Calculated properties

## gaseous TaO(OMe)⁺, doublet, cation of: methoxooxotantalum
ωB97X-D3(BJ) results
Hirshfeld charge on the Ta atom: 1.19 e
Hirshfeld charge on the lone O on the central Ta: -0.28 e
Hirshfeld charge on the methoxo ligand: 0.09 e
Hirshfeld spin population on the Ta atom: 1.01
Hirshfeld spin population on the lone O on the central Ta: -0.01
Hirshfeld spin population on the methoxo ligand: 0.00

## gaseous TaCl4(OtBu)⁺, doublet, cation of: (tert-butoxo)tetrachlorotantalum
ωB97X-D3(BJ) results
Hirshfeld charge on the Ta atom: 0.71 e
least positive Hirshfeld charge on one Cl atom: -0.04 e
most positive Hirshfeld charge on one Cl atom: 0.07 e
Hirshfeld charge on the tert-butoxo ligand: 0.21 e
Hirshfeld spin population on the Ta atom: 0.01
lowest Hirshfeld spin population on one Cl atom: 0.00

## gaseous TaF5(PH3), name: pentafluoro(phosphine)tantalum
ωB97X-D3(BJ) results
Hirshfeld charge on the Ta atom: 0.84 e
least positive Hirshfeld charge on one F atom: -0.24 e
most positive Hirshfeld charge on one F atom: -0.20 e
Hirshfeld charge on the phosphine ligand: 0.31 e

## gaseous Ta(NtBu)(NMe2)3, name: (tert-butylimido)tris(dimethylamido)tantalum
ωB97X-D3(BJ) results
Hirshfeld charge on the Ta atom: 0.67 e
Hirshfeld charge on the tert-butylimido ligand: -0.29 e
Hirshfeld charge on each dimethylamido ligand: -0.13 e

## gaseous TaCl4(NEtMe), name: tetrachloro(ethylmethylamido)tantalum
ωB97X-D3(BJ) results
Hirshfeld charge on the Ta atom: 0.63 e
least positive Hirshfeld charge on one Cl atom: -0.19 e
most positive Hirshfeld charge on one Cl atom: -0.17 e
Hirshfeld charge on the ethylmethylamido ligand: 0.09 e

## gaseous TaF(NH2), name: amidofluorotantalum
ωB97X-D3(BJ) results
remark: a ground state's spin is unsure
Hirshfeld charge on the Ta atom: 0.34 e
Hirshfeld charge on the F atom: -0.25 e
Hirshfeld charge on the amido ligand: -0.10 e
Hirshfeld spin population on the Ta atom: 0.99
Hirshfeld spin population on the F atom: 0.01
Hirshfeld spin population on the amido ligand: 0.01

## gaseous TaOF3⁺, doublet, cation of: trifluorooxotantalum
ωB97X-D3(BJ) results
Hirshfeld charge on the Ta atom: 1.34 e
Hirshfeld charge on the O atom: -0.05 e
Hirshfeld charge on each F atom: -0.10 e
Hirshfeld spin population on the Ta atom: 0.06
Hirshfeld spin population on the O atom: 0.91
Hirshfeld spin population on each F atom: 0.00